Computed values

RPBE at r²SCAN's lattice predicts that nitrogen at an interstitial site in beta-carborundum (3C structure, charge state -1, defect point group C1) has a nitrogen–carbon bond distance in the defect center of 1.430 Å.